{"compound": "m-phase HfO2(001) contacted on both sides by TaC(001)", "system": "Ta atom (bonded to 5 C at 2.15 to 2.29 Å; 2.4 Å from the defect's centre; 4.4 Å into the electrode from the electrode's outer plane) at a C vacancy (4.4 Å into the electrode from the electrode's outer plane) in a stack", "method": "r2SCAN", "remark": "one small model of the interface; the stack has a lower, rebuilt form", "Bader atomic charge Q_B(Ta) in the electronic ground state [e]": 1.71}
{"compound": "TaN(001)/a-HfO2/TaN(001) stack with 4.8 extra O atoms per nm²", "system": "Ta atom (bonded to 4 N at 2.10 to 2.28 Å and 1 O at 2.16 Å; 2.3 Å from the defect's centre; in the electrode's outer plane) at an N vacancy (0.3 Å outside the electrode's outer plane) in a stack", "method": "r2SCAN", "remark": "one small model of the interface; the stack has a lower, rebuilt form; includes a wider rearrangement of the stack; atoms move off their sites", "Bader atomic charge Q_B(Ta) in the electronic ground state [e]": 1.79}
{"compound": "hydroxylated monoclinic HfO2(-111) surface (2.3 terminal OH/nm², 2.3 bridging OH/nm²)", "system": "Ta atom (in C6H19N3OTa; bonded to O and 3 N, and to 2 O of the surface) of the adsorbed product of the step O-Ta(NMe2)4* + H2O → O-Ta(NMe2)3(OH)* + HNMe2 (earlier: Ta(NMe2)5 binds at O-H and loses NMe2 as HNMe2), coverage 0.76 per nm²", "method": "r2SCAN on r2SCAN+rVV10 geometries", "remark": "the product may have lower forms", "Bader effective charge of tantalum in the ground state [e]": 2.74, "q_Bader(Ta) with the core hole (hole charge included) [e]": 2.50, "increase in the adsorbate's Bader electron population with the core hole (an overestimate of the charge transfer)": 0.38}
{"compound": "bare Ta(110)", "system": "surface Ta atom (bonded to 10 Ta, and to Cl of the adsorbate; level with the adsorbate-free surface's top heavy atom) beside reacted ClF3 (split into Cl (on Ta) and 3 × F (on Ta)), coverage 0.81 per nm²", "method": "r2SCAN on r2SCAN+rVV10 geometries", "remark": "other products may be lower", "Bader effective charge of tantalum in the ground state [e]": 0.07, "q_Bader(Ta) with the core hole (hole charge included) [e]": -0.61}
{"compound": "hydroxylated α-Al2O3(0001), with 15.3 bridging OH per nm²", "system": "Ta atom (bonded to 4 N, and to O of the surface) of intact adsorbed Ta(NtBu)(NMe2)3, coverage 0.73 per nm²", "method": "r2SCAN on r2SCAN+rVV10 geometries", "Bader effective charge of tantalum in the ground state [e]": 2.45, "q_Bader(Ta) with the core hole (hole charge included) [e]": 2.20, "increase in the adsorbate's Bader electron population with the core hole (an overestimate of the charge transfer)": 0.15}
{"compound": "RuSi", "space_group": "Pm-3m", "system": "Ta at the Si position (Ta_Si)", "method": "r2SCAN", "q_Bader(Ta) [e]": 1.48, "Ta site moment, m(Ta) [μB]": 0, "relaxation volume [Å^3]": 7.9, "nearest Ta–Ru separation [angstrom]": 2.58, "nearest Ta–Si separation [angstrom]": 2.93}
{"compound": "distorted form of the adsorbate-free c-TaN(100) surface", "system": "surface Ta atom (bonded to 5 N, and to N of the adsorbate; 0.6 Å below the adsorbate-free surface's top heavy atom; one of 2 alike) beside intact adsorbed N2H4, coverage 0.65 per nm²", "method": "r2SCAN on r2SCAN+rVV10 geometries", "remark": "the thin slab distorts; the surface is metastable, as it has a lower form", "Bader effective charge of tantalum in the ground state [e]": 1.82, "q_Bader(Ta) with the core hole (hole charge included) [e]": 1.34}
{"compound": "Ru2Al3", "space_group": "I4/mmm", "system": "vacancy-assisted Ta migration, on Al's site, paired with a vacancy of Al", "method": "r2SCAN", "Bader charge on Ta at the saddle point [e]": 0.76, "magnetic moment of Ta at the transition state [μB]": 0, "V_rel (saddle point) [Å^3]": -3.2, "nearest tantalum-ruthenium distance at the transition state [angstrom]": 2.46, "nearest tantalum-aluminum distance at the transition state [angstrom]": 2.67}